[r²SCAN] amorphous In-Ga-Zn-O (In:Ga:Zn = 5:1:6), In atom (with a share of the trapped electrons; neighbours O at 2.10, 2.11, 2.23 and 2.25 Å; nearest metal In at 2.88 Å; 2.35 Å from the defect) at an O vacancy with one H 2.5 Å away (charge -1; as H on metal; the missing O was bonded to 3 In; the metals nearest to the vacant site are In at 1.9 Å, In at 2.2 Å, In at 2.4 Å, In at 2.5 Å and Ga at 3.6 Å) (remark: such values missed their lab check, which had only other elements; a learned potential made the glass; it may ionize in a larger cell; metals trap two of the electrons, and in HSE06 such forms are almost never as stable as charge +1; includes a lasting rearrangement of the glass): quadrupole coupling C_Q of ¹¹⁵In = 265 MHz, field-gradient asymmetry η = 0.43
[r2SCAN molecular dynamics] fluorinated monoclinic HfO2(-111), with 18.3 F per nm², after adding 3.1 HF per nm², one impact of a neutral 25 eV Ar atom, incident along the normal, aimed at a point 0.1 Å from the highest Hf atom, on a line that passes 0.82 Å from F 1.7 Å above the top and 0.10 Å from Hf at the top, slab at 0 K, depths below the host's highest atom, negative above it (remark: one trajectory, not a mean): distance from the projectile to its nearest atom (at 53 fs) = 2.17 Å, distance from the projectile to its nearest atom (at 64.9 fs) = 2.57 Å, distance from the projectile to its nearest atom (at 76.9 fs) = 3.05 Å, distance from the projectile to its nearest atom (at 88.9 fs) = 3.49 Å
[HSE] alpha-Al2O3 (R-3c), Zn on Al's site next to interstitial Cu, charge +1, spin 1/2, about C1 symmetry, nucleus: O with 4 Al at 1.93 to 2.08 Å and 1 Cu at 1.96 Å, 1.96 Å from the atom with the most spin: isotropic ¹⁷O hyperfine coupling a = -33.0 MHz, axial ¹⁷O hyperfine coupling b (A∥ = a + 2b) = -14.3 MHz, quadrupole coupling eQVzz/h of ¹⁷O = 2.33 MHz, field-gradient asymmetry η = 0.57, net spin on the atom (in its Voronoi cell) = 0.074 electrons, net s spin on the atom (in its PAW sphere) = 0.004 electrons
[HSE06-D3(BJ)//r2SCAN+rVV10] fluorine-terminated (0001) surface of α-quartz SiO₂ (9.7 F atoms per nm²), etch step (*O)SiF3 + *Si-F → *O-*Si + SiF4(g) (SiF4 leaving, with a neighbour's F; once the site has reacted with 1 HF), simulation box with 1.44 nm² in-plane area (remark: not checked against measurements; the atom is taken from another neighbour than the equation's): reaction energy (to the separated products, at the best site found) = 2.09 eV
[HSE] amorphous Al₂O₃/amorphous SiO₂ heterostructure, Si atom (bonded to 3 O at 1.55 to 1.58 Å; 2.5 Å from the defect's centre; 5.9 Å into the amorphous SiO2 from the other interface) at an O vacancy (charge +2; 5.9 Å into the amorphous SiO2 from the interface) in a stack (remark: one small model of the interface): intrinsic-atomic-orbital (IAO) charge of Si (ground state) = 1.91 e
[PBEsol at r2SCAN's lattice] diamond cubic Si (Fd-3m), S on Si's site, charge +2, Td symmetry, atom: the defect's S, with 4 Si as neighbours: single-atom (Einstein) wavenumber (stiffest axis, with all other atoms held, 64-site cell, one k-point) = 237 cm-1
[RPBE on r2SCAN geometries] zirconium disilicide (Cmcm), Mg_Si, most favorable crystallographically distinct site, rich conditions limited only by the pure elements or spontaneous vacancies, no other intermetallics or compounds included (remark: not checked against measurements): solution energy (Zr-rich, Mg from bulk Mg) = -0.22 eV, solution energy (Si-rich, Mg from bulk Mg) = 0.61 eV
[RPBE ΔSCF on r2SCAN+rVV10 geometries] bare TiN (100) substrate, C atom (bonded to 2 H, O and C; one of 4 alike) of intact adsorbed Si(OEt)4, surface coverage 0.86 nm⁻² (remark: its lab check passed, but had no case like this; the hole is probably overscreened in this small cell): core-level C 1s binding energy (from the Fermi level, calibrated to one measured line) = 287.40 eV
[DD-r2SCAN] wurtzite gallium nitride, S_N–Hᵢ center, net magnetization 1 μB (q = +1), 0 μB (q = 0), metastable geometry for q = +1 (remark: one charge is never the lowest (negative U); the pair isn't bound at some charges; such values missed their lab check): vertical emission energy if radiative (electron capture at charge +1) = 1.05 eV, vertical photoionization energy (electron release from charge 0) = 3.01 eV, vertical emission energy if radiative (hole capture at charge 0) = 0.68 eV, vertical photoionization energy (hole release from charge +1) = 2.64 eV
[RPBE//rev-vdW-DF2] reaction Ru(CH2CHCH2)2(cod)* → Ru(CH2CHCH2)(CH2CHCH)(cod)* + H* on Ru(0001) precovered with 7.5 O per nm², 1.59 nm² cell, cod: 1,5-cyclooctadiene: energy of the transition state less that on the clean surface, both relative to the gas = 0.37 eV
[optB86b-vdW on r2SCAN geometries] nickel disilicide (Fm3̄m), vacancy-mediated migration of iron, replacing nickel, with a nickel-site vacancy as its partner (remark: the same calculation in r2SCAN missed its lab check): activation energy of diffusion at a fixed vacancy concentration = 4.18 eV
[GGA-PBEsol] GB diffusion of Ge in the Σ5 (210)[001] symmetric tilt GB of fcc Ir (remark: the same calculation in r2SCAN missed its lab check): activation energy including any defect formation (along [001]) = 2.46 eV, activation energy including any defect formation (along [1-20]) = 3.36 eV, activation energy in the easiest direction minus the bulk's = -1.42 eV, activation energy in the easiest direction minus the bulk's, plus the segregation energy = -2.68 eV
[transition-state theory with Eckart tunneling on ωB97M-V//ωB97X-D3(BJ)] protonolysis reaction MoBr₄ + CH₃CH(CH₃)OH → Mo(CH₃CH(CH₃)O)Br₃ + HBr in the gas phase (remark: this method missed its lab check on rates): log10 of the rate constant in cm³ molecule⁻¹ s⁻¹ (100 °C, high-pressure limit) = -14.6, log10 of the rate constant in cm³ molecule⁻¹ s⁻¹ (200 °C, high-pressure limit) = -14.6, log10 of the rate constant in cm³ molecule⁻¹ s⁻¹ (300 °C, high-pressure limit) = -14.6, log10 of the rate constant in cm³ molecule⁻¹ s⁻¹ (400 °C, high-pressure limit) = -14.6
[RPBE] aluminum arsenide (F4̄3m), relaxed [111] tensile loading at a fixed hydrostatic pressure of 8 GPa, with the pressurized crystal as the stress and strain reference: true tensile stress (at 1% tensile strain) = 1.38 GPa, true tensile stress (at 2.5% tensile strain) = 3.45 GPa, true tensile stress (at 5% tensile strain) = 6.89 GPa, true tensile stress (at 7.5% tensile strain) = 10.2 GPa, true tensile stress (at 10% tensile strain) = 13.4 GPa, true tensile stress (at 12.5% tensile strain) = 16.1 GPa
[ωB97M-V/SMD//B3LYP-D4 with 12 explicit outer waters] the aqueous half-reaction [Cu(C5H8NO2)(H2O)3]⁺ + e⁻ ⇌ [Cu(C5H8NO2)(H2O)] + 2 H2O, ligand, in any protonation state: L-prolinate (remark: the method's mean absolute error on like measurements is 0.19 V): standard reduction potential vs SHE = -0.26 V
[r2SCAN+rVV10] vacuum-separated Hf₀.₅Zr₀.₅O₂ (101) slab containing 8 cation planes and constructed from the non-centrosymmetric orthorhombic structure (space group Pca2_1), polar axis: c, ordering: alternate Hf/Zr planes, surface substitution: O → NH, count on each face: 3 per 37 Å² cell (remark: not checked against measurements; the bare film is only metastable; it may have no barrier to the lower form; sensitive to the arrangement of H; only metastable): change in ionisation energy from the bare film (from the bulk band edge, mean of both faces) = -0.84 eV